Formula, Space group, Case, Method, Remark, Result
gas-phase reaction Zr(NMe2)4 + NH3 → Zr(NH2)(NMe2)3 + HNMe2, -, -, transition-state theory on ωB97M(2)//PBE0-D3(BJ), not checked against measurements; the barrier from the reactants' complex may be much higher, log10 of the rate per molecule in s⁻¹ under 100 Pa of the co-reactant (200 °C) 0.1; log10 of the rate per molecule in s⁻¹ under 100 Pa of the co-reactant (300 °C) 0.4; log10 of the rate per molecule in s⁻¹ under 100 Pa of the co-reactant (400 °C) 0.7
Al₃Pd₂, "P3̄m1, no. 164", "disorder due to antisite defects, LRO parameter 0.75, ordered = 1, random = 0", PBEsol, -, density 6.09 g/cm³; volume change from the perfect crystal with as many sites (uncertain by 0.5 points or more) 1.4 %
methylated amorphous SiO₂ with 2.8 Si-CH₃/nm² and 1.4 OH/nm² (model of SiOCH), -, "reaction C-H* + RuO4 → C-(RuO4·H)* at a full inhibitor layer of octylphosphonic acid (bound by OctPO3H2 + OH* → PC8H18O3* + H2O; 0.7 per nm²), lateral cell area 1.45 nm², under 10 Pa of gas", transition-state theory on optB88-vdW//r2SCAN+rVV10, not checked against measurements; an unconfirmed saddle; one patch of a glass that a learned potential made; the slab may have a lower form; with estimated vibrations, log10 of the rate constant of the reaction from the adsorbed state in s⁻¹ (250 °C) 1.2
TaCl₅/(2×2)-O/Ir(111) with a quarter monolayer of fcc-site O, -, "molecular adsorption, coverage 0.98 nm⁻²", r2SCAN+rVV10, "not checked against measurements; at best metastable, as a reacted form is lower in r2SCAN+rVV10; a bond of the surface opens", adsorption energy (negative if bound) -2.85 eV
Ca-doped monoclinic HfO₂ (P21/c) with Ca on 3.12% of cation sites and charge-compensating vacancies on 1.56% of O sites, -, "in-plane lattice fixed to the polar phase's (001) plane at -1% biaxial strain, most stable orientation of this phase, one Hf₃₁CaO₆₃ special quasirandom structure", LDA, not checked against measurements, "mean static permittivity (at fixed strain) 16.8; static permittivity normal to the film (at fixed strain, with its long axis along the film's normal and its twofold axis in the film's plane) 14.3; mean optical permittivity 4.95; lowest principal static permittivity (at fixed strain) 14.0; middle principal static permittivity (at fixed strain) 17.8; highest principal static permittivity (at fixed strain) 18.5"
gas-phase reaction Ru(acac)2(cod) + NH3 → Ru(NH2)(acac)(cod) + Hacac, -, "acac: acetylacetonato, cod: 1,5-cyclooctadiene", r2SCAN-D4//PBE0-D3(BJ), not checked against measurements, reaction enthalpy at 298 K 123.0 kJ/mol
amorphous Ga-Zn mixed oxide with a molar Ga-to-Zn ratio of 1:1, -, metal atom (of those within 4 Å) whose 1s level changes most at interstitial H (charge +1), LAK on r2SCAN geometries, such values missed their lab check; a learned potential made the glass; some sites include a lasting rearrangement of the glass, size of the quadrupole coupling C_Q of ⁷¹Ga (mean over 5 sites where that is Ga) 15.9 MHz; size of the quadrupole coupling C_Q of ⁷¹Ga (lowest of 5 sites where that is Ga) 4.7 MHz; size of the quadrupole coupling C_Q of ⁷¹Ga (highest of 5 sites where that is Ga) 25.2 MHz; scatter (1σ) of the size of the quadrupole coupling C_Q of ⁷¹Ga (over 5 sites where that is Ga) 7.9 MHz
"silicon (100)-(2×1) surface, dimer dangling bonds each saturated by one H", -, "reaction Si-H* + SiMe3Cl → Si-SiMe3* + HCl (ligand exchange on a hydrogen-ended surface), 1.18 nm² supercell", transition-state theory on r2SCAN+rVV10, not checked against measurements, "log10 of the rate constant of crossing the barrier in s⁻¹ (from the adsorbed state, 300 °C) -3.6; log10 of the rate constant of crossing the barrier in s⁻¹ (from the adsorbed state, 400 °C) -1.3"
HfO2, Pca21, interstitial Mg, DD-RSH-CAM, this charge state isn't settled, "distance from the Mg atom to its nearest neighbour, O (charge -2) 1.93 Å"
isolated system of one neutral chromium atom and one neutral germanium atom, -, "lowest electronic state found, classical scattering, repulsive part of the potential, Cr projectile on a stationary Ge target, lab-frame energy", scalar-relativistic r2SCAN, not checked against measurements, nuclear stopping cross section (at 172 eV) 306 eV Å²; nuclear stopping cross section (at 515 eV) 559 eV Å²; nuclear stopping cross section (at 1716 eV) 947 eV Å²; nuclear stopping cross section (at 5148 eV) 1450 eV Å²
second intermediate in the aqueous cleavage of the Si-Si bond of SiH2(OH)-Si(SiH3)(GeH3)2 (a cluster model of SiGe) by HF2⁻, -, "3 further explicit waters, etchant at 1 mol/L, associative path; at this point: with the bond broken and a new group on the center", ωB97M-V/SMD//B3LYP-D4, -, intrinsic atomic orbital charge on the central Si 1.44 e; intrinsic atomic orbital charge on the leaving Si -0.42 e; Si-F Wiberg bond order (new bond) 0.61
SiHF(a) → SiH(a) + F(a) on the Si-terminated (112) face of the tetragonal polymorph of MoSi₂, -, -, harmonic transition-state theory on RPBE//rev-vdW-DF2, the surface itself rearranges, "log10 of the forward rate constant in s⁻¹ (200 °C) 6.1; log10 of the forward rate constant in s⁻¹ (300 °C) 7.2; log10 of the forward rate constant in s⁻¹ (400 °C) 8.0; log10 of the backward rate constant in s⁻¹ (300 °C, per site at unit coverages) 3.8"
initially bare TiN(100) with 11.2 N per nm² removed and 2 O put in place of each, -, 0.71 nm² supercell, r2SCAN+rVV10, "a rebuilt layer, which a real surface needn't reach", mean Bader charge before the modification (surface Ti bonded to 1 O of the added atoms) 1.78 e; mean Bader charge after the modification (surface Ti bonded to 1 O of the added atoms) 1.95 e; mean length of the intact back bonds to N before the modification (surface Ti bonded to 1 O of the added atoms) 2.110 Å; mean length of the intact back bonds to N after the modification (surface Ti bonded to 1 O of the added atoms) 2.116 Å
gas-phase dissociative ionization e⁻ + GeCl4(NHMe2) → GeCl4 + HNMe2⁺ + 2 e⁻, -, -, ωB97M-V//ωB97X-D3(BJ), not checked against measurements, thermochemical threshold energy at 0 K 8.52 eV
bare Ru(0001), -, "reaction Ru(tmm)(CO)3 → C7H5O3Ru* + H* (by C-H scission; Ru(tmm)(CO)3 = tricarbonyl(trimethylenemethane)ruthenium) at a full inhibitor layer of iodoethane (bound by EtI → C2H4* + I* + ½ H2; 2.5 per nm²), 1.57 nm² cell", optB88-vdW//r2SCAN+rVV10, not checked against measurements; an unconfirmed saddle, "transition-state energy (relative to the separated reactants) 0.75 eV; activation barrier (from the adsorbed state) 1.47 eV; shift of the transition-state energy by the inhibitor (inhibited less uninhibited surface, each at its best site) 3.48 eV"
adlayer of (CH₃)₃CN on the Si-terminated (110) surface of Mo₅Si₃, -, supercell area of 1.68 nm², rev-vdW-DF2, "the surface itself rearranges; a forced packing, past saturation", work function (4.8 per nm²) 3.67 eV; mean Bader charge per adsorbate (4.8 per nm²) -1.19 e